First-principles data

Task: estimate the r²SCAN+rVV10 result for the (10-11) surface of AlGeTe3 (space group #162) (Te-terminated, with Ge beneath).
Answer: surface energy σ 0.5 J/m^2

Q: What does r²SCAN with HSE06 band edges give for F on O's site in A-type Y2O3 (space group P-3m1) (site 2d at 1/3 2/3 0.65, in the growth that favours it most)?
A: The formation energy (charge +1, Fermi level at VBM) is -3.95 eV.